Crystal, Space group, Case, Theory, Remark, Result
the reaction Ti(CH3)2Cp2* + H* → Ti(CH3)2(Cp)* + CpH* on Al-terminated Al3Ti(110), -, -, harmonic transition-state theory on rev-vdW-DF2, "this method missed its lab check on barriers; only an estimate, as no saddle converged", "log10 k_fwd (s⁻¹ per site, unit coverages) at 200 °C -6.9; log10 k_fwd (s⁻¹ per site, unit coverages) at 300 °C -3.3; log10 k_fwd (s⁻¹ per site, unit coverages) at 400 °C -0.8; log10 of the reverse reaction rate per site in s⁻¹ at unit coverages and 300 °C -5.0"
β-Si3N4, -, "Au interstitial defect, μ_tot(q = 0) = 1 μB, μ_tot(q = -1) = 0 μB", DD-r2SCAN, "such barriers missed their lab check, and real ones can be far lower", "classical barrier for electron capture at charge state 0 (configuration-coordinate diagram) 1.17 eV; nonradiative electron capture barrier in the Marcus approximation, charge state 0 before capture 1.09 eV"
P21/m AuAl(010) under a thin melt-quenched TiN layer, -, "layer of 44 atoms per nm², mean of 2 samples, 160 Å² surface cell, cell with β = 92°", LAK + Boltzmann transport, "the same calculation in r2SCAN missed its lab check on pure metals; a learned potential made the layer; so thin a layer can crystallize, which makes the result depend on the cell; a wider cell would probably scatter more", "1 − p, with p the Fuchs specularity parameter (0 for specular reflection) 0.684; excess resistivity × film thickness per surface, thick-film limit, mean over current directions 13.95 μΩ cm nm; one surface's contribution to (ρ − ρ_0)d in a thick film with current along [100] 17.69 μΩ cm nm; added resistivity times thickness per surface of a thick film (current perpendicular to [100]) 10.17 μΩ cm nm"
uncovered (111) face of iridium, -, "B atom (bonded to 3 Cl, and to Ir of the surface) of intact adsorbed BCl3, at a coverage of 0.98/nm²", r2SCAN ΔSCF on r2SCAN+rVV10 geometries, "its lab check passed, but had no case like this; at best metastable, as a reacted form is lower", binding energy E_b of the boron 1s level with respect to the Fermi energy after calibration to one experimental line 190.79 eV
gas-phase dissociative electron attachment e⁻ + PhCN → C7H4N (SMILES N#Cc1[c]cccc1) + H⁻, -, parent molecule: benzonitrile, ωB97M-V//ωB97X-D3(BJ), not checked against measurements, thermochemical threshold E_th(0 K) 4.12 eV
non-crystalline InGaZnO4, -, "O atom (bonded to 1 In, 1 Ga and 1 Zn; to 1 In, 2 Ga and 1 Zn without the defect; 1.81 Å from the defect) at interstitial H (charge +1; as a hydroxyl; nearest metals Zn at 2.2 Å, Zn at 2.4 Å, In at 2.5 Å, Ga at 2.7 Å and Ga at 2.8 Å)", DFT-r2SCAN, "not checked against measurements; a learned potential made the glass; without the cell's charged background, about 0.2 eV higher per unit of positive charge; with the core hole its sign may differ", "initial-state O 1s core-level shift (CLS) from the mean O binding energy in the defect-free film -0.12 eV; O 1s BE shift (initial state only, same atom, defective minus pristine) -0.31 eV"
dissociative ionization of gaseous C2F3Cl into C2F3 + Cl⁺ + 2 e⁻ by electron impact, -, parent molecule: chlorotrifluoroethylene, r2SCAN-D4//ωB97X-D3(BJ), -, thermochemical threshold E_th(0 K) 17.08 eV
CH adsorbed on the Hf/N termination of HfN(100), -, -, rev-vdW-DF2, this method missed its lab check; the program warned about an electronic state, formation energy relative to CH4(g) and H2(g) 2.10 eV
atomic sulfur incorporated interstitially just below the (111)-oriented Rh surface, -, "S areal density 1.8 nm⁻², energetically preferred site between 2.15 and 4.3 Å deep", RPBE on rescaled rev-vdW-DF2 geometries, the same calculation in rev-vdW-DF2 missed its lab check on pure metals, "absorption energy (μ_S = E(H2S) − E(H2), gas-phase references, exothermic negative) 2.23 eV; energy relative to the S adatom 4.12 eV"
4H-SiC, P63mc, "F on C's site, 4H polytype, hexagonal (h) C site, charge -1, F relaxed off the site, no free-carrier scattering, averaged over directions", PBEsol (partly with r2SCAN force constants) + T-matrix and Boltzmann transport, "the same calculation in r2SCAN missed its lab check on dopants that give free carriers; the defect's scattering is probably a little low; from a small supercell, whose images affect the defect strongly", "lattice thermal conductivity at 300 K for a defect concentration of 1 × 10¹⁷ cm⁻³ 422 W/mK; κ_L at 300 K with 1 × 10¹⁸ defects/cm³ 398 W/mK; κ_lat(300 K) at a defect concentration of 1×10¹⁹ cm⁻³ 294 W/mK; lattice thermal conductivity κ_L (300 K, 1e20 defects/cm³) 147 W/mK"
Mo1 Si2, I4/mmm, "randomly distributed Mo vacancies, concentration 10% on the molybdenum sublattice, 3.2 per 100 sites overall, frozen ions, orientationally averaged", r2SCAN + Kubo-Greenwood on PBEsol geometries, "not checked against measurements; over 15% unsure, as the sampled cells differ; the extrapolation to zero broadening is over 20% unsure; the cells have too few levels near the Fermi level for a sure extrapolation; the true value may be far higher, owing to localization; the host has few or slow carriers, so it may be off severalfold", electrical resistivity in the T → 0 limit 710 micro-ohm cm; ρ_res/c (c = defect concentration) 220 μΩ cm per % of sites
SiF2 adsorbed on Co/Si-terminated CoSi(100), -, -, r2SCAN+rVV10//rev-vdW-DF2, the same calculation in rev-vdW-DF2 missed its lab check; the slab's lower magnetic state isn't used, adsorption energy ΔE_ads (exothermic negative) -2.54 eV; E_f [HF(g)/SiH4(g)/H2(g) reference] -3.40 eV
AlMe2(OiPr) adsorbed on bare anatase TiO2(101), -, "molecular adsorbate, areal density 0.86 nm⁻²", r2SCAN+rVV10, "not checked against measurements; counts from the monomer, though the vapour can be largely dimers", adsorbate binding energy E_b (more negative = stronger binding) -2.68 eV
gaseous InCl3(PH3), -, name: trichloro(phosphine)indium, ωB97M-V//ωB97X-D3(BJ), DFT may falsely share the charge between the ion's pieces, E⁺(R_cation) − E⁺(R_neutral) for a cation made of weakly interacting fragments -1.36 eV
"on Mo(110), the step Mo((CH3)3CN)(a) → Mo(a) + (CH3)3CN(a)", -, -, rev-vdW-DF2, this method puts whole depositions too far uphill; a bond is so stretched that an adsorbate may be little more than its pieces; a ligand is bound by another atom than usual, ΔE_r (each adsorbed species calculated separately) -0.11 eV
Zn22 Zr1, Fd-3m, -, rev-vdW-DF2, not checked against measurements, enthalpy of formation at 298 K (harmonic approximation) -0.063 eV/atom
gas-phase electron-impact dissociative ionization e + GaHFCl → GaHCl⁺ + F + 2e, -, -, r2SCAN-D4//ωB97X-D3(BJ), not checked against measurements, thermochemical threshold E_th(0 K) 13.04 eV
gaseous (CH2SiH2)2, -, "name: 1,3-disilacyclobutane", binary-encounter-Bethe (BEB) theory on Hartree-Fock orbitals with an ωB97M-V threshold, not checked against measurements, energy of the electron-impact ionisation cross-section maximum 66 eV
"Ge-terminated Si(001)-(2×1), clean apart from the reaction site, with Ge as the top atomic layer", -, "reaction H* + H* → H2(g) (recombinative desorption) at neighbouring atoms of two dimers in one row (Ge-H and Ge-H), 2.36 nm² supercell", transition-state theory on HSE06-D3(BJ)//r2SCAN+rVV10, "r2SCAN+rVV10 missed its lab check on barriers; a state with two lone dangling bonds may have a lower, spin-polarized form", log10(k/s⁻¹) from the start of the reaction path at 400 °C 2.1; log10(k/s⁻¹) from the start of the reaction path at 600 °C 4.7; log10(k/s⁻¹) from the start of the reaction path at 800 °C 6.3; log10(k/s⁻¹) from the start of the reaction path at 1000 °C 7.4
"initially bare TiN(100), then modified (N replaced by 3 F: 5.6 per nm²)", -, "recoil ejection of F from the surface, T = 0 K, cell area A = 0.71 nm², outward recoil ⊥ surface, F bound to 1 surface Ti, height −0.02 Å relative to the topmost atom", r2SCAN molecular dynamics, not checked against measurements; the fragment may still share charge with the slab where its flight was stopped, estimated final outward KE of ejected F following a recoil of 8.328 eV 0.25 eV
the gas-phase reaction WCl5 + Si(CH3)(OSiH3)3 → W(CH3)Cl4 + SiCl(OSiH3)3, -, second reactant: a molecular model of a methyl; surface modeled: a low-k organosilicate, transition-state theory with Eckart tunneling on r2SCAN-D4//ωB97X-D3(BJ), not checked against measurements; strong spin-orbit coupling is left out, log₁₀[k_∞(100 °C)/(cm³ molec⁻¹ s⁻¹)] -38.5; log₁₀[k_∞(200 °C)/(cm³ molec⁻¹ s⁻¹)] -33.8; log₁₀[k_∞(300 °C)/(cm³ molec⁻¹ s⁻¹)] -30.8; log₁₀[k_∞(400 °C)/(cm³ molec⁻¹ s⁻¹)] -28.6
Ge-I, -, "Ti on a lattice site, μ_tot(q = 0) = 0 μB, μ_tot(q = -1) = 1 μB", DFT-HSE06, -, generalised configuration coordinate offset ΔQ between the 0 and -1 charge states 1.09 amu^½ Å; ΔR_max between charge states 0 and -1 0.02 angstrom
gas-phase reaction Cu(nacnac)(NCMe) → Cu(nacnac) + MeCN, -, "NCMe: acetonitrile, nacnac: N,N'-dimethyl-2,4-pentanediiminato", a collision-limit estimate on ωB97M-V//PBE0-D3(BJ), not checked against measurements, log10 of the upper-bound first-order rate constant (s⁻¹) in the high-pressure limit at 200 °C 8.8; log10 of the upper-bound first-order rate constant (s⁻¹) in the high-pressure limit at 300 °C 10.2; log10 of the upper-bound first-order rate constant (s⁻¹) in the high-pressure limit at 400 °C 11.2
Rh on Ni's site in amorphous Ni55W45, -, mean over sites, DFT-r2SCAN, not checked against measurements; a learned potential made the glass; sites were chosen for an easy hop of the host's atom, "binding energy with an adjacent nickel vacancy, positive when binding is favorable 0.07 eV"
amorphous In-Zn oxide (In:Zn = 1:2), -, "H atom (of a hydroxyl; nearest O at 1.004 and 1.64 Å; its O has Zn at 2.04 Å (which has 4 O), In at 2.17 Å (4 O), In at 2.35 Å (6 O)) at an O vacancy holding two H (charge +2; as one H on metal and a hydroxyl; the missing O was bonded to 2 In and 2 Zn; nearest metals Zn at 2.0 Å, In at 2.1 Å, In at 2.6 Å, Zn at 3.0 Å and Zn at 3.0 Å)", LAK on r2SCAN geometries, "such values missed their lab check, which had only other elements; a learned potential made the glass", ²H quadrupole coupling constant C_Q 0.185 MHz; asymmetry parameter η of the electric field gradient tensor 0.05
"Ga0.75Sc0.25N (wurtzite), Y content 4.17% of cation sites", -, "0 GPa, one Ga34Sc12Y2N48 quasirandom supercell, spatially uniform +P to −P switching through P6_3/mmc", r2SCAN+rVV10, -, cell volume per cation at the saddle point 23.55 Å³; c/a ratio at the transition state 1.332; calculated E_gap (at the transition state) 1.87 eV
decomposition of adsorbed cyclo[C(CH)CCHCHCH] to adsorbed cyclo[C(CH)CCCHCH] and adsorbed H on Si-terminated IrSi(011) (cell axes b < a < c), -, -, harmonic transition-state theory on optB88-vdW//rev-vdW-DF2, the same calculation in rev-vdW-DF2 missed its lab check on barriers, log10 k_fwd (s⁻¹) at 200 °C 1.9; log10 k_fwd (s⁻¹) at 300 °C 3.8; log10 k_fwd (s⁻¹) at 400 °C 5.2; log10 of the reverse reaction rate per site in s⁻¹ at unit coverages and 300 °C 4.5
Rh5 Y1, P6/mmm, -, DFT-HSE06, not checked against measurements; the lattice has imaginary phonons at 295 K in one or more functionals, ρ₀λ product along a (constant mean free path approximation) 9.14 ×10⁻¹⁶ Ω m²; ρλ along the c axis at constant λ 5.10 ×10⁻¹⁶ Ω m²; orientation-averaged ρ₀λ figure of merit in the constant-mean-free-path approximation 7.23 ×10⁻¹⁶ Ω m²
gas-phase reaction AlH2(CF3) → AlH + CHF3, -, -, CCSD(T)//PBE0-D3(BJ), not checked against measurements, ΔH(298 K) of reaction 84.8 kJ mol⁻¹
"CH4 adsorbed on chlorinated monoclinic HfO2(-111), with 2.3 terminal Cl and 6.9 bridging Cl per nm²", -, "coverage 0.76 per nm², intact", r2SCAN+rVV10, not checked against measurements, adsorbate binding energy E_b (more negative = stronger binding) -0.15 eV
diamond cubic Si, Fd-3m, "defect pair of a vacancy and C on a lattice site, charge +1, spin 1/2, about C3v symmetry, nucleus: Si with 3 Si at 2.34 to 2.37 Å, 4.34 Å from the atom with the most spin, mean of 3 alike", DD-PBE0 on HSE06 geometries, sensitive to the k-mesh, atomic spin population (Voronoi partitioning) 0.011 electrons
amorphous In-Ga-Zn oxide (In:Ga:Zn = 4:2:3), -, "O atom (bonded to 3 In and 1 Zn; 2.99 Å from the defect) at interstitial H (charge -1; as a hydroxyl; nearest metals Zn at 2.5 Å, In at 2.5 Å, In at 2.5 Å, In at 2.7 Å and Zn at 2.9 Å)", LAK on r2SCAN geometries, "such values missed their lab check; a learned potential made the glass; it may ionize in a larger cell; metals trap two of the electrons, and in HSE06 such forms are almost never as stable as charge +1; the sign means little, as η is near 1", C_Q(¹⁷O) -2.13 MHz